- BiAlSr<sub>2</sub>O<sub>6</sub> in Fm-3m, cubic, at 9 gigapascals: HSE06@PBE computed energy band gap 2.5 eV
- AlGaN<sub>2</sub> in P3m1, trigonal: GGA-PBEsol lowest zone-centre optic mode frequency (negative when imaginary) 181.0 cm⁻¹